Crystal, Case, Theory, Remark, Result
substitutional N at the O site in amorphous InGaZnO4, "charge -1, as a nitride ion, with N bonded to Ga at 1.94 Å, Zn at 2.00 Å, In at 2.23 Å, In at 2.46 Å", r2SCAN meta-GGA, a learned potential made the glass, harmonic frequency of the defect's highest localized mode with the host clamped 573 cm-1; Bader partial charge on that nitrogen -1.61 e
α-cristobalite SiO2 (101) with silanol number αOH = 4.9 nm⁻² (single silanols), "O atom (in C2H7HfO3; bonded to C and Hf; accepting an H bond from O; one of 2 alike) of the adsorbed product of the step O-Hf(OMe)3* + H2O → O-Hf(OH)(OMe)2* + MeOH (earlier: Hf(OMe)4 monomer binds at O-H and loses OMe as MeOH), coverage 0.61 per nm²", PBEsol ΔSCF on r²SCAN+rVV10 geometries, not checked against measurements; the product may have lower forms, O 1s binding energy shift relative to O bonded to C and Hf in gas-phase Hf(OMe)4 0.30 eV